Calculated properties

compound	space group	case	functional	remark	log₁₀ D (D in m²/s) at 100 °C	log₁₀ D (D in m²/s) at 400 °C	log₁₀ D (D in m²/s) at 800 °C	activation energy for diffusion from the Arrhenius slope at 400 °C [eV]	base-10 logarithm of the Arrhenius prefactor for diffusion in m²/s at 400 °C
TiAl3	I4/mmm	F migration by the interstitial mechanism, in the fastest direction, within the (001) plane	r2SCAN+rVV10 + harmonic transition-state theory on rescaled r2SCAN geometries and vibrations	not checked against measurements	-9.2	-8.3	-7.8	0.16	-7.1
CuAl2	I4/mcm	Ar migration by the interstitial mechanism, in the slowest direction, within the (001) plane	PBEsol + harmonic transition-state theory on rescaled r2SCAN geometries and vibrations	not checked against measurements; the small cell strains the interstitial, raising its energy; the small cell strains the saddle, raising its energy; one saddle of the network is mostly a move of host atoms, with an assumed prefactor; most of the impurity would be trapped at vacancies, so a measured diffusivity would be lower	-27.8	-18.3	-14.0	1.57	-6.6
titanium disilicide (TiSi₂)	Fddd	Sᵢ diffusion, fastest-direction component, along [001] indexed with a as the short axis and c as the long axis, host Si pushed off its site and replaced by S in the equilibrium geometry	RPBE + harmonic transition-state theory on rescaled r2SCAN geometries and vibrations	not checked against measurements; most of the impurity would be trapped at vacancies, so a measured diffusivity would be lower	-21.1	-14.5	-11.5	1.10	-6.3